CoErC (P4_2/mmc, No. 131); DFT-PBEsol (remark: 4f moments left out; the magnetic order is undecided); total magnetic moment per atom 0.12 Bohr magnetons per atom
CdKAs (P4/nmm, No. 129); DFT-r2SCAN; total magnetic moment per atom 0.00 Bohr magnetons per atom